Calculated properties

Q: What does LDA give for a nanosheet of InAl5TeSe3S2 (remark: doubtful: it includes the strain energy of another functional's geometry)?
A: The mixing energy relative to isostructural In6TeSe3S2 and Al6TeSe3S2 sheets is -3.626 meV atom⁻¹.